ordered Ba2Sn0.5Si0.5Te4 (Pm)
functional: r2SCAN
volume: 39.6 Å³/atom

ordered In0.8Al0.2N (R3m)
functional: GFN1-xTB (tight binding)
elastic constant C44: 29.68 GPa
Poisson's ratio (Hill average): 0.321
Vickers hardness (empirical estimate): 4.880 GPa
longitudinal speed of sound in a polycrystal: 4.658 km/s
transverse speed of sound in a polycrystal: 2.392 km/s
elastic Debye temperature: 314.2 K

Ac2Se2Te (P-3m1)
functional: HSE06
calculated band gap: 2.63 eV

YPtAl (P-62m)
functional: HSE06
elastic constant C44: 54.17 GPa
Poisson's ratio (Hill average): 0.345
longitudinal speed of sound in a polycrystal: 4.393 km/s
transverse speed of sound in a polycrystal: 2.136 km/s
elastic Debye temperature: 264.9 K